DFT results

[RPBE//rev-vdW-DF2] adsorbed SiH₃SiH₂ on Ru(101̄5) with preadsorbed Si at 5.9 atoms/nm², 1.35 nm² cell (remark: the same calculation in rev-vdW-DF2 missed its lab check on clean surfaces; an adsorbate has partly split; an adsorbed state may be short-lived; the clean surface was searched harder than the layer): change in adsorption energy from the clean surface (positive if weaker) = 0.35 eV
[r2SCAN+rVV10//rev-vdW-DF2] HCOO* on Ir(111) at an acac precoverage of 1.9 nm⁻², 1.61 nm² cell, acac: acetylacetonate (remark: the same calculation in rev-vdW-DF2 missed its lab check on clean surfaces; the clean surface's cell may differ in width): change in adsorption energy from the clean surface (positive if weaker) = -0.10 eV
[rev-vdW-DF2] adsorbed H₂ on Rh(211) with preadsorbed O at 7.5 atoms/nm², 1.07 nm² cell (remark: this method missed its lab check on clean surfaces; it may split as it lands): change in adsorption energy from the clean surface (positive if weaker) = 0.25 eV
[rev-vdW-DF2] MoO₂Cl₂(ads) on CO-precovered Mo(321) with a CO areal density of 7.2 × 10^14 cm⁻², 1.11 nm² cell (remark: this method missed its lab check on clean surfaces; the layer rearranges into a higher form than its reference, and a lower one may exist; it may split as it lands; an adsorbed state may be short-lived): change in adsorption energy from the clean surface (positive if weaker) = 1.73 eV